{"formula": "hydroxylated (0001) surface of hexagonal La2O3 with 10.0 OH groups per nm²", "case": "HfCl4 adsorbed on a full inhibitor layer of aniline (bound by aniline + OH* → C6H6N* + H2O; 3.3 per nm²), less one molecule per cell,, 1.20 nm² periodic slab model", "xc": "transition-state theory on HSE06-D3(BJ)//r2SCAN+rVV10", "remark": "not checked against measurements; the slab has a lower form; the surface has many forms, and lower ones may exist; with estimated vibrations", "Arrhenius activation energy of molecular desorption (250 °C) [eV]": 1.92, "log10 of the rate constant of molecular desorption in s⁻¹ (150 °C)": -3.6, "log10 of the rate constant of molecular desorption in s⁻¹ (250 °C)": 0.7, "log10 of the rate constant of molecular desorption in s⁻¹ (350 °C)": 3.7}
{"formula": "clean (010) surface of orthorhombic NiSi (Pnma, b < a and b < c)", "case": "reaction Hf(NEtMe)4 → C12H31HfN4* + H* (by C-H scission; Hf(NEtMe)4 = tetrakis(ethylmethylamido)hafnium), 2.26 nm² periodic slab model", "xc": "optB88-vdW//r2SCAN+rVV10", "remark": "not checked against measurements; the slab has a lower form", "reaction energy (from the separated reactants to the adsorbed products) [eV]": -1.78}
{"formula": "amorphous HfO2 with 6.7 OH/nm²", "case": "inhibitor layer of p-toluidine (bound by toluidine + OH* → C7H8N* + H2O), lateral cell area 1.19 nm², 0.8 molecules per square nanometre", "xc": "r2SCAN+rVV10", "remark": "one patch of a glass that a learned potential made", "fraction of the surface covered by the molecules' van der Waals spheres": 0.32, "diameter of the widest opening [Å]": 7.4, "mean height of the molecules' top atoms above the surface [Å]": 3.6}
{"formula": "amorphous Al2O3 with 7.2 OH/nm²", "case": "reaction O-[C4H12NSi]* + HfCl4 → O-HfCl3* + [C4H12NSi]Cl at a full inhibitor layer of bis(dimethylamino)dimethylsilane (bound by SiMe2(NMe2)2 + H* → SiC4H12N* + C2H7N; 1.8 per nm²), surface cell area 1.11 nm², p = 10 Pa", "xc": "transition-state theory on HSE06-D3(BJ)//r2SCAN+rVV10", "remark": "not checked against measurements; an unconfirmed saddle; one patch of a glass that a learned potential made; the separated products may be too high; the slab has a lower form; with estimated vibrations", "log10 of the net rate per site in s⁻¹, ignoring competing reactions (350 °C)": -5.3}
{"formula": "Ru(0001) (clean surface)", "case": "bis(cyclopentadienyl)dimethylhafnium adsorbed on a full inhibitor layer of (dimethylamino)trimethylsilane (bound by SiMe3(NMe2) → SiC5H14N* + ½ H2; 1.9 per nm²), less one molecule per cell,, surface cell area 1.57 nm², p = 10 Pa", "xc": "transition-state theory on optB88-vdW//r2SCAN+rVV10", "remark": "not checked against measurements; the inhibitors move aside, over an unknown barrier; with estimated vibrations", "log10 of the equilibrium fractional coverage by the intact molecule, ignoring reactions (250 °C)": -4.0}
{"formula": "w-CoO(0001) with a bridging OH density of 5.7 × 10¹⁴ cm⁻² (Co native oxide model)", "case": "ethanol adsorbed, 1.40 nm² periodic slab model", "xc": "transition-state theory on rev-vdW-DF2//r2SCAN+rVV10", "remark": "not checked against measurements; includes a rearrangement of the surface; this method nearly closes the oxide's gap", "Arrhenius activation energy of molecular desorption (250 °C) [eV]": 1.02, "log10 of the rate constant of molecular desorption in s⁻¹ (150 °C)": 4.5, "log10 of the rate constant of molecular desorption in s⁻¹ (250 °C)": 6.9, "log10 of the rate constant of molecular desorption in s⁻¹ (350 °C)": 8.4, "log10 of the rate constant of molecular desorption in s⁻¹ (450 °C)": 9.5}
{"formula": "clean TiN(100)", "case": "reaction Ru(EtCp)(NC4H4) → C11H12NRu* + H* (by C-H scission, on the surface's metal atoms; Ru(EtCp)(NC4H4) = (ethylcyclopentadienyl)(pyrrolyl)ruthenium) at a full inhibitor layer of bis(dimethylamino)dimethylsilane (bound by SiMe2(NMe2)2 → SiC4H12N* + C2H6N*; 1.1 per nm²), less one molecule per cell,, 1.78 nm² periodic slab model", "xc": "r2SCAN+rVV10", "reacting C-H distance at the transition state [Å]": 1.52, "reacting H-Ti distance at the transition state [Å]": 2.05, "reacting C-Ti distance at the transition state [Å]": 2.22}
{"formula": "(101)-oriented α-cristobalite SiO2 capped with 4.9 NH2 per nm² of surface", "case": "reaction N-H* + MoOCl4 → N-MoCl4(OH)*, 1.63 nm² periodic slab model", "xc": "optB88-vdW//r2SCAN+rVV10", "remark": "r2SCAN+rVV10 missed its lab check on barriers; other bonds change too; the saddle may be that of another motion; the slab has a lower form; the surface is metastable, as it has a lower form", "activation barrier (from the adsorbed state) [eV]": 1.44, "transition-state energy (relative to the separated reactants) [eV]": 0.12}
{"formula": "Cu(111) (clean surface)", "case": "HfCl4 adsorbed on a full inhibitor layer of 1-hexene (bound by BuCHCH2 → C6H11* + ½ H2; 2.7 per nm²), less one molecule per cell,, 1.48 nm² periodic slab model", "xc": "transition-state theory on r2SCAN+rVV10", "remark": "not checked against measurements; the inhibitors move aside, over an unknown barrier; with estimated vibrations", "Arrhenius activation energy of molecular desorption (250 °C) [eV]": 1.53, "log10 of the prefactor of molecular desorption in s⁻¹ (250 °C)": 16.8, "log10 of the rate constant of molecular desorption in s⁻¹ (150 °C)": -1.4, "log10 of the rate constant of molecular desorption in s⁻¹ (250 °C)": 2.1, "log10 of the rate constant of molecular desorption in s⁻¹ (350 °C)": 4.4}
{"formula": "OH- and H-passivated Si(100)-(2×1) with one of each on every dimer and the OH groups lined up on a single side of the row", "case": "reaction O-H* + MoCl5 → O-MoCl4* + HCl, surface cell area 1.18 nm², p = 10 Pa", "xc": "transition-state theory on rev-vdW-DF2//r2SCAN+rVV10", "remark": "this method missed its lab check on sticking probabilities; a lower, reacted state exists; includes a surface proton's move; other bonds change too", "log10 of the net rate per site in s⁻¹, ignoring competing reactions (150 °C)": 4.2, "log10 of the net rate per site in s⁻¹, ignoring competing reactions (250 °C)": 4.1, "log10 of the net rate per site in s⁻¹, ignoring competing reactions (350 °C)": 4.1, "log10 of the net rate per site in s⁻¹, ignoring competing reactions (450 °C)": 4.0}
{"formula": "disordered RuO2 layer on Ru(0001), with 3.8 OH per nm² (a model of ruthenium's native oxide)", "case": "reaction [C4H10O3P]H* + Ru(EtCp)2 → [C4H10O3P]Ru(EtCp)* + EtCpH (Ru(EtCp)2 = bis(ethylcyclopentadienyl)ruthenium) at a full inhibitor layer of butylphosphonic acid (bound by BuPO3H2 + OH* → PC4H10O3* + H2O; 3.8 per nm²), 1.57 nm² cell", "xc": "optB88-vdW//r2SCAN+rVV10", "remark": "not checked against measurements; a spectator ligand has slipped on or left its metal; its electronic state is in doubt; one patch of a glass that a learned potential made", "reaction energy (from the separated reactants to the adsorbed products) [eV]": 1.35}
{"formula": "W(110) (clean surface)", "case": "tetrakis(dimethylamido)hafnium adsorbed on a full inhibitor layer of imidazole (bound by imidazole → C3H3N2* + ½ H2; 6.1 per nm²), 1.48 nm² periodic slab model", "xc": "r2SCAN+rVV10", "remark": "not checked against measurements", "molecular adsorption energy (negative if bound) [eV]": -0.75}
{"formula": "Mo(110) (clean surface)", "case": "MoCl5 adsorbed on a full inhibitor layer of 1,3-diisopropylimidazol-2-ylidene (bound by IiPr → C9H15N2* + ½ H2; 2.0 per nm²), 1.54 nm² periodic slab model", "xc": "transition-state theory on rev-vdW-DF2//r2SCAN+rVV10", "remark": "not checked against measurements; each molecule is taken to wait as the bound ion; the adsorbed precursor is ionized, so this holds only at about one per cell; the reference layer relaxed to a lower form; with estimated vibrations", "Arrhenius activation energy of molecular desorption (400 °C) [eV]": 2.01, "log10 of the rate constant of molecular desorption in s⁻¹ (250 °C)": -2.6, "log10 of the rate constant of molecular desorption in s⁻¹ (400 °C)": 1.8, "log10 of the rate constant of molecular desorption in s⁻¹ (550 °C)": 4.5}
{"formula": "amorphous InGaZnO4 with 6.9 OH/nm²", "case": "bis(ethylcyclopentadienyl)ruthenium adsorbed on a full inhibitor layer of aniline (bound by aniline + OH* → C6H6N* + H2O; 4.3 per nm²), 1.16 nm² periodic slab model", "xc": "optB88-vdW//r2SCAN+rVV10", "remark": "not checked against measurements; one patch of a glass that a learned potential made; the slab has a lower form", "molecular adsorption energy (negative if bound) [eV]": -1.02}
{"formula": "OH-terminated a-TiO2 (4.1 groups/nm²) following O–H* + Mo[NC(CH3)3]2[N(CH3)2]2(g) → O–Mo[NC(CH3)3]2[N(CH3)2]* + HN(CH3)2(g)", "case": "reaction Mo(NtBu)2(NMe2)* + H2 → MoH(NtBu)2* + HNMe2 (with further changes of bonds), surface cell area 1.46 nm², p = 10 Pa", "xc": "transition-state theory on ωB97M-V//r2SCAN+rVV10", "remark": "not checked against measurements; one patch of a glass that a learned potential made; other bonds change too; the precursor's own reaction is doubtful", "Arrhenius activation energy of the reaction from the adsorbed state (250 °C) [eV]": 0.43, "log10 of the rate constant of the reaction from the adsorbed state in s⁻¹ (250 °C)": 7.1, "log10 of the reverse rate constant in s⁻¹ (250 °C)": 1.5, "Arrhenius activation energy of desorption of the gaseous product (250 °C) [eV]": 0.99, "log10 of the rate constant of desorption of the gaseous product in s⁻¹ (250 °C)": 7.8, "log10 of the reaction probability per collision (250 °C)": -5.9}
{"formula": "amorphous MoO3 with 4.1 OH per nm² (a model of molybdenum's native oxide), carrying the product of O-H* + Mo(NtBu)2(NMe2)2 → O-Mo(NtBu)2(NMe2)* + HNMe2", "case": "reaction Mo(NtBu)2(NMe2)* + H2 → MoH(NtBu)2* + HNMe2, 1.46 nm² periodic slab model", "xc": "rev-vdW-DF2//r2SCAN+rVV10", "remark": "not checked against measurements; from a constrained structure, not a true saddle; one patch of a glass that a learned potential made", "activation barrier (from the adsorbed state) [eV]": 1.09, "transition-state energy (relative to the separated reactants) [eV]": 0.99}
{"formula": "β-Si3N4(0001) slab carrying 6.0 OH and 6.0 NH surface groups per nm²", "case": "reaction O-H* + Ru(C6H6)(chd) → O-Ru(chd)(C6H6·H)* (Ru(C6H6)(chd) = (benzene)(1,3-cyclohexadiene)ruthenium), surface cell area 1.50 nm², p = 10 Pa", "xc": "transition-state theory on HSE06-D3(BJ)//r2SCAN+rVV10", "remark": "r2SCAN+rVV10 missed its lab check on sticking probabilities; a lower path may exist; the slab has a lower form; with estimated vibrations", "log10 of the rate constant of the reaction from the adsorbed state in s⁻¹ (250 °C)": -3.7}
{"formula": "Cu2O(100) with 5.6 bridging OH per nm² (a model of copper's native oxide), carrying the product of O-H* + MoO2Br2 → O-MoO2Br* + HBr", "case": "reaction MoO2Br* + H2 → MoHOBr(OH)*, 1.43 nm² cell", "xc": "r2SCAN+rVV10", "Bader charge of the reacting Mo atom at the transition state [e]": 2.42, "Bader charge of the reacting O atom at the transition state [e]": -0.97}
{"formula": "amorphous WO3 with 4.1 OH per nm² (a model of tungsten's native oxide)", "case": "reaction Hf(NMe2)4 → HfC8H24N4(H2)* (in which the surface's O-H bond parts, with what it took from the surface in brackets; Hf(NMe2)4 = tetrakis(dimethylamido)hafnium) at a full inhibitor layer of butylphosphonic acid (bound by BuPO3H2 + OH* → PC4H10O3* + H2O; 1.4 per nm²), 1.46 nm² cell", "xc": "rev-vdW-DF2//r2SCAN+rVV10", "remark": "not checked against measurements; one patch of a glass that a learned potential made", "reaction energy (from the separated reactants to the adsorbed products) [eV]": -3.24}
{"formula": "bare Pt(111)", "case": "H2O adsorbed on a full inhibitor layer of bis(dimethylamino)dimethylsilane (bound by SiMe2(NMe2)2 → SiC6H17N2* + ½ H2; 1.2 per nm²), 1.67 nm² cell", "xc": "r2SCAN+rVV10", "shortest distance from the molecule's H to the surface's Pt [Å]": 2.60, "net Bader charge of the adsorbed molecule [e]": -0.05}
{"formula": "TiN(111) with a monolayer of O occupying the next N sites and an H:O ratio of 1:3 in that layer, versus amorphous SiO2 with 4.1 OH per nm²", "case": "initial uptake of dicarbonyl(cyclopentadienyl)cobalt with no inhibitor, gas-phase precursor at a pressure of 10 Pa", "xc": "transition-state theory on rev-vdW-DF2//r2SCAN+rVV10 (no better than guessing on published processes)", "remark": "this method missed its lab check on sticking probabilities; first steps on ideal surfaces, not a film's selectivity; one patch of a glass that a learned potential made; the slab has a lower form; this approach missed its lab check on selectivity; uptake on SiO2 may be too low; uptake on oxidised TiN is rough", "log10 of the uptake rate on oxidised TiN over that on SiO2 (150 °C)": 7.2, "log10 of the uptake rate on oxidised TiN over that on SiO2 (250 °C)": 6.9, "log10 of the uptake rate on oxidised TiN over that on SiO2 (350 °C)": 6.7}
{"formula": "Si0.5Ge0.5(100)-(2×1), with one H on each dimer atom", "case": "reaction Ge-H* + MoO2Cl2 → Ge-MoO2Cl* + HCl, 1.22 nm² cell", "xc": "HSE06-D3(BJ)//r2SCAN+rVV10", "remark": "not checked against measurements; one random arrangement of the alloy", "reaction energy (from the separated reactants to the adsorbed products) [eV]": -0.21, "reaction energy (from the separated reactants to the separated products) [eV]": 0.11, "desorption energy of the gaseous product [eV]": 0.33}
{"formula": "AlN(0001), with NH2 on three in four of the top Al atoms and NH3 on the rest, carrying the product of N-H* + Mo(NMe2)4 → N-Mo(NMe2)3* + HNMe2", "case": "reaction Mo(NMe2)3* + H2 → MoH(NMe2)2* + HNMe2, surface cell area 1.00 nm², p = 10 Pa", "xc": "transition-state theory on rev-vdW-DF2//r2SCAN+rVV10", "remark": "not checked against measurements; its electronic state is in doubt; the polar slab has an unscreened field; the precursor's own reaction is doubtful; the reference surface relaxed to a lower form", "log10 of the net rate per site in s⁻¹, ignoring competing reactions (150 °C)": -11.8, "log10 of the net rate per site in s⁻¹, ignoring competing reactions (250 °C)": -9.1, "log10 of the net rate per site in s⁻¹, ignoring competing reactions (350 °C)": -7.2, "log10 of the net rate per site in s⁻¹, ignoring competing reactions (450 °C)": -5.9}